Calculated properties

Q: What does DFT (PBEsol) give for C solute at the Σ9 (114)[1-10] STGB in bcc Mo (1.19 solute atoms per nm²) (remark: the same calculation in r2SCAN missed its lab check)?
A: The minimum segregation energy over all sites, relative to the most stable bulk Mo site (negative if bound) is -2.77 eV.